DFT results

Q: What does r²SCAN+rVV10 give for Cu$_{2}$GeTe$_{2}$Se (space group Imm2)?
A: The occupied Te 5s band centre relative to E$_{F}$ is -11.81 eV, the occupation n_5p per Te atom is 4.5, the occupied Te 5p band centre relative to E$_{F}$ is -3.34 eV, the occupation n_4p per Se atom is 4.5 and the occupied Se 4p band centre relative to E$_{F}$ is -4.17 eV.

Q: What does r²SCAN+rVV10 give for Tl3Th2PuTe6 (space group C2/m)?
A: The occupied Te 5p band centre relative to E$_{F}$ is -3.49 eV.

Q: What does r²SCAN+rVV10 give for La$_{4}$As$_{3}$Te (space group Pmmm)?
A: The occupied As 4p band centre relative to E$_{F}$ is -2.33 eV, the occupation n_5s per Te atom is 1.5, the occupied Te 5s band centre relative to E$_{F}$ is -11.97 eV, the occupation n_5p per Te atom is 4.4 and the occupied Te 5p band centre relative to E$_{F}$ is -3.75 eV.

Q: What does r2SCAN meta-GGA give for Sc$_{4}$ZnC$_{2}$Sb (space group P$\bar{6}$m2)?
A: The occupied Sb 5s band centre relative to E$_{F}$ is -9.72 eV, the occupation n_5p per Sb atom is 3.6 and the occupied Sb 5p band centre relative to E$_{F}$ is -3.24 eV.

Q: What does r²SCAN+rVV10 give for the La-Mg-Bi compound LaMgBi$_{3}$ (space group Pbcm)?
A: The occupied Bi 6p band centre relative to E$_{F}$ is -2.63 eV.

Q: What does r²SCAN+rVV10 give for BaLa$_{5}$Se$_{8}$ (barium lanthanum selenide) (space group I$\bar{4}$)?
A: The occupied Se 4p band centre relative to E$_{F}$ is -4.19 eV.

Q: What does r2SCAN meta-GGA give for Y$_{2}$Ni$_{3}$CuAs$_{4}$ (yttrium nickel copper arsenide) (space group P$\bar{4}$m2)?
A: The occupied As 4s band centre relative to E$_{F}$ is -12.14 eV, the occupation n_4p per As atom is 3.8 and the occupied As 4p band centre relative to E$_{F}$ is -4.61 eV.

Q: What does r²SCAN+rVV10 give for GaTi$_{4}$Te$_{8}$ (gallium titanium telluride) (space group F$\bar{4}$3m)?
A: The occupied Te 5s band centre relative to E$_{F}$ is -11.16 eV, the occupation n_5p per Te atom is 4.4 and the occupied Te 5p band centre relative to E$_{F}$ is -2.73 eV.

Task: estimate the r²SCAN+rVV10 result for MnTeS$_{4}$ (space group P2/m).
Answer: occupied S 3p band centre relative to E$_{F}$ -3.61 eV

Q: What does r2SCAN meta-GGA give for HfZrGeC (space group P$\bar{6}$m2)?
A: The occupied Ge 4p band centre relative to E$_{F}$ is -2.85 eV, the occupation n_2p per C atom is 3.3 and the occupied C 2p band centre relative to E$_{F}$ is -3.52 eV.

Q: What does r²SCAN+rVV10 give for rock-salt SnTe (space group Fm-3m)?
A: The occupied Te 5p band centre relative to E$_{F}$ is -3.45 eV.

Task: estimate the r²SCAN+rVV10 result for La2SnSb (space group Cmcm).
Answer: occupied Sn 5p band centre relative to E$_{F}$ -1.96 eV, occupation n_5s per Sb atom 1.5, occupied Sb 5s band centre relative to E$_{F}$ -8.80 eV, occupation n_5p per Sb atom 3.7 and occupied Sb 5p band centre relative to E$_{F}$ -2.00 eV

Task: estimate the r²SCAN+rVV10 result for KCeCuCl6 (space group C2/c).
Answer: occupied Cu 3d band centre relative to E$_{F}$ -2.31 eV, occupation n_3p per Cl atom 5.5 and occupied Cl 3p band centre relative to E$_{F}$ -3.19 eV

Q: What does r²SCAN+rVV10 give for BiSb2Te3 (space group P-3m1)?
A: The occupied Sb 5p band centre relative to E$_{F}$ is -3.76 eV, the occupation n_5s per Te atom is 1.9, the occupied Te 5s band centre relative to E$_{F}$ is -11.65 eV, the occupation n_5p per Te atom is 4.3 and the occupied Te 5p band centre relative to E$_{F}$ is -3.17 eV.

Q: What does r²SCAN+rVV10 give for Y$_{4}$Bi$_{3}$Te (yttrium bismuth telluride) (space group I4/mmm)?
A: The occupied Te 5s band centre relative to E$_{F}$ is -12.72 eV, the occupation n_5p per Te atom is 4.6 and the occupied Te 5p band centre relative to E$_{F}$ is -4.41 eV.

Q: What does r2SCAN meta-GGA give for AgSn5As4 (space group I4/mmm)?
A: The occupied As 4s band centre relative to E$_{F}$ is -10.81 eV, the occupation n_4p per As atom is 3.6 and the occupied As 4p band centre relative to E$_{F}$ is -3.25 eV.

Task: estimate the r²SCAN+rVV10 result for BaCuPuTe$_{4}$ (barium copper plutonium telluride) (space group P2$_{1}$/m).
Answer: occupied Pu 5f band centre relative to E$_{F}$ -1.10 eV, occupation n_5s per Te atom 1.8, occupied Te 5s band centre relative to E$_{F}$ -10.82 eV, occupation n_5p per Te atom 4.6 and occupied Te 5p band centre relative to E$_{F}$ -2.38 eV

Q: What does r2SCAN meta-GGA give for Na3Cr2USe6 (space group C2/m)?
A: The occupied Se 4p band centre relative to E$_{F}$ is -3.55 eV.

Q: What does r²SCAN+rVV10 give for Y$_{6}$Ge$_{2}$AsTe$_{3}$ (space group C2/m)?
A: The occupied As 4s band centre relative to E$_{F}$ is -11.20 eV, the occupation n_4p per As atom is 4.0, the occupied As 4p band centre relative to E$_{F}$ is -3.10 eV, the occupation n_5s per Te atom is 1.6, the occupied Te 5s band centre relative to E$_{F}$ is -12.25 eV and the occupation n_5p per Te atom is 4.6.

Task: estimate the r²SCAN+rVV10 result for K$_{2}$MgU$_{2}$Se$_{6}$ (potassium magnesium uranium selenide) (space group C2/m).
Answer: occupied Se 4p band centre relative to E$_{F}$ -2.77 eV

Task: estimate the r²SCAN+U+rVV10 result for Cs3TlMn2Br9 (space group P-3m1).
Answer: occupied Mn 3d band centre relative to E$_{F}$ -3.69 eV, occupation n_4p per Br atom 5.6 and occupied Br 4p band centre relative to E$_{F}$ -2.06 eV

Task: estimate the r2SCAN meta-GGA result for Hf$_{2}$AsPS$_{2}$ (space group Imm2).
Answer: occupied P 3p band centre relative to E$_{F}$ -3.22 eV, occupation n_3p per S atom 4.6 and occupied S 3p band centre relative to E$_{F}$ -3.63 eV

Task: estimate the r2SCAN meta-GGA result for YScMn$_{2}$Si$_{2}$C (space group Cm).
Answer: occupied Si 3p band centre relative to E$_{F}$ -3.35 eV, occupation n_2p per C atom 3.4 and occupied C 2p band centre relative to E$_{F}$ -3.53 eV

Task: estimate the r²SCAN+rVV10 result for Ag$_{3}$AsSe$_{4}$ (space group P$\bar{4}$3m).
Answer: occupied Se 4p band centre relative to E$_{F}$ -3.07 eV